{"formula": "β-silicon nitride", "case": "vacant Si site neighboring the O interstitial, charge -3, Cs symmetry", "xc": "PBEsol at r²SCAN's lattice", "remark": "the defect has a further local mode, which wasn't calculated", "bond length O-N (at the defect) [Å]": 1.345}